Simulation summary

At the r2SCAN level, cubic YRu (Pm-3m) shows a bulk modulus of 119 GPa. According to r2SCAN, tetragonal Ta2NbRh3 (P4/mmm) has a bulk modulus of 249 GPa. According to r2SCAN+rVV10, monoclinic NbVS4 (Pm) has a bulk modulus of 49 GPa. According to r2SCAN, orthorhombic ScFe4B2 (Cmmm) has a bulk modulus of 166 GPa. According to r2SCAN, orthorhombic YRhIr (Imma) has a bulk modulus of 191 GPa. According to r2SCAN, cubic Cu6FeGeS8 (F-43m) has a bulk modulus of 84 GPa. According to r2SCAN, rhombohedral Pt3AuSb8 (R-3) has a bulk modulus of 106 GPa. According to r2SCAN+U, hexagonal Ba5Cr3O12F (P63) has a bulk modulus of 64 GPa.